Calculated properties

tetragonal Ca2Pt4AgSn3 in P-4m2 / r2SCAN / volume-normalized absorption cross section of a small nanosphere in water (400–700 nm): 27 μm²/μm³ / volume-normalized absorption cross section of a small nanosphere in water (700–1350 nm): 5.9 μm²/μm³
tetragonal Sr2Ag2Sn in P4/mbm / r2SCAN / volume-normalized absorption cross section of a small nanosphere in water (400–700 nm): 27 μm²/μm³ / volume-normalized absorption cross section of a small nanosphere in water (700–1350 nm): 7.6 μm²/μm³
orthorhombic La2Pd4Al5 in Fmmm / r2SCAN / volume-normalized absorption cross section of a small nanosphere in water (400–700 nm): 20 μm²/μm³ / volume-normalized absorption cross section of a small nanosphere in water (700–1350 nm): 6.8 μm²/μm³
La2Pt5Al3 in Ibam / r2SCAN / volume-normalized absorption cross section of a small nanosphere in water (400–700 nm): 20 μm²/μm³ / volume-normalized absorption cross section of a small nanosphere in water (700–1350 nm): 5.4 μm²/μm³
NiPtGe2 in P21/m / r2SCAN / volume-normalized absorption cross section of a small nanosphere in water (400–700 nm): 12 μm²/μm³ / volume-normalized absorption cross section of a small nanosphere in water (700–1350 nm): 5.7 μm²/μm³
Ta4Nb3Mo4 in C2/m / r2SCAN / volume-normalized absorption cross section of a small nanosphere in water (400–700 nm): 12 μm²/μm³ / volume-normalized absorption cross section of a small nanosphere in water (700–1350 nm): 4.1 μm²/μm³
ScHfNiIr in F-43m / r2SCAN / volume-normalized absorption cross section of a small nanosphere in water (400–700 nm): 17 μm²/μm³ / volume-normalized absorption cross section of a small nanosphere in water (700–1350 nm): 7.5 μm²/μm³
monoclinic La3Ag4Ga2 in C2/m / r2SCAN / volume-normalized absorption cross section of a small nanosphere in water (400–700 nm): 29 μm²/μm³ / volume-normalized absorption cross section of a small nanosphere in water (700–1350 nm): 5.6 μm²/μm³
orthorhombic Zr4ZnGa3 in Pmm2 / r2SCAN / volume-normalized absorption cross section of a small nanosphere in water (400–700 nm): 17 μm²/μm³ / volume-normalized absorption cross section of a small nanosphere in water (700–1350 nm): 7.6 μm²/μm³
Heusler LiNi2Sn / r2SCAN / volume-normalized absorption cross section of a small nanosphere in water (400–700 nm): 25 μm²/μm³ / volume-normalized absorption cross section of a small nanosphere in water (700–1350 nm): 7.8 μm²/μm³
tetragonal ordered In0.125Ga0.75Al0.125 in P4/mmm / r2SCAN / volume-normalized absorption cross section of a small nanosphere in water (400–700 nm): 2.1 μm²/μm³ / volume-normalized absorption cross section of a small nanosphere in water (700–1350 nm): 0.72 μm²/μm³
Mg4RhPt2 in R-3m / r2SCAN / volume-normalized absorption cross section of a small nanosphere in water (400–700 nm): 23 μm²/μm³ / volume-normalized absorption cross section of a small nanosphere in water (700–1350 nm): 4.8 μm²/μm³